reaction Mo((CH3)3CN)2(N(CH3)2)2* → Mo(CH3C(CH2)(CH3)N)((CH3)3CN)(N(CH3)2)2* + H* on Mo(110) precovered with 24.0 B per nm², slab area 1.75 × 10⁻¹⁴ cm² per cell by rev-vdW-DF2 (remark: this method missed its lab check on clean surfaces' barriers; the search may have missed a lower arrangement of the layer) → barrier height from the adsorbed reactant to the transition state 1.52 eV, E$_a$,app (from the gas-phase reactant) -2.41 eV
the reaction Rh(hfac)(CO)* → Rh(CO)* + hfac* on Rh(111), hfac: hexafluoroacetylacetonate by r2SCAN+rVV10//rev-vdW-DF2 (remark: the same calculation in rev-vdW-DF2 missed its lab check; the slab's lower magnetic state isn't used) → barrier height from the adsorbed reactant to the transition state 0.60 eV
the reaction SiF2N(CH3)2* → N(CH3)2* + SiF2* on Si-terminated tetragonal MoSi2(112) by optB88-vdW//rev-vdW-DF2 (remark: the same calculation in rev-vdW-DF2 missed its lab check) → barrier height from the adsorbed reactant to the transition state 0.65 eV
the reaction Ru(CH2CHCCH2)* → Ru* + CH2CHCCH2* on Ru(10-15) by rev-vdW-DF2 (remark: this method missed its lab check) → barrier height from the adsorbed reactant to the transition state 0.90 eV